SiO2 on fully strained Si0.75Ge0.25(110) (a_∥ = a_Si), Si dangling bond (backed by three Si, a centre of the Pb family) near the interface, 0.9 Å into the Si0.75Ge0.25 from interface 1, total charge 0, reaction: Si-H + HF → Si-F + H2 / r2SCAN+rVV10 (remark: one path at one site in one model; not checked against measurements) / activation energy of the forward reaction 1.63 eV / reverse barrier 2.15 eV / total-energy change from initial to final state -0.52 eV